RPBE//rev-vdW-DF2 predicts that the reaction Ru(Me-amd)2(CO)2* + H* → Ru(Me-amd)(CO)2* + HMe-amd* on Ru(0001) (HMe-amd: N,N'-dimethylacetamidine, Me-amd: N,N'-dimethylacetamidinate) (remark: the saddle is only one stage's, and another may be higher; DFT didn't follow the whole path) has an activation energy relative to the separately adsorbed reactants of 0.63 eV. optB88-vdW//rev-vdW-DF2 predicts that the conversion of adsorbed CHC and adsorbed oxygen into adsorbed C2 and adsorbed OH on Mo(110) (remark: the same calculation in rev-vdW-DF2 missed its lab check) has an activation energy relative to the separately adsorbed reactants of 1.77 eV. rev-vdW-DF2 gives the reaction Rh(acac)3* + H* → Rh(acac)2* + Hacac* on Rh(111) precovered with 5.1 H per nm² (1.57 nm² cell, Hacac: acetylacetone (enol), acac: acetylacetonate) (remark: this method missed its lab check on clean surfaces' barriers; the barrier may be too low, as DFT didn't follow the whole path; DFT didn't follow the whole path) an activation energy relative to the separately adsorbed reactants of 1.48 eV. r2SCAN+rVV10//rev-vdW-DF2 gives the Langmuir–Hinshelwood step cyclo[CCHCH(O)CHCH](a) + O(a) → cyclo[CCCH(O)CHCH](a) + OH(a) over Ir(211) (remark: the same calculation in rev-vdW-DF2 missed its lab check) an activation energy relative to the separately adsorbed reactants of 1.47 eV.